Calculated properties

compound & symmetry & theory & result \\
\hline
Mg$_2$MnSnO$_6$ & R3, rhombohedral & r2SCAN+U & rms displacement at 298 K (O, c) 0.070 Å; rms displacement at 298 K (O, perpendicular to c) 0.066 Å \\
BaGeN$_2$ & Cmce, orthorhombic & r²SCAN & rms displacement at 298 K (Ba, a) 0.100 Å; rms displacement at 298 K (Ba, b) 0.095 Å; rms displacement at 298 K (Ba, c) 0.086 Å; rms displacement at 298 K (Ge, a) 0.072 Å; rms displacement at 298 K (Ge, b) 0.078 Å; rms displacement at 298 K (Ge, c) 0.070 Å \\